Calculated properties

P213 CoSi(111) on P63mc AlN(0001)A by r²SCAN+rVV10 -> shortest nearest-neighbour distance across the interface 1.82 angstrom, interface dipole 2.27 eV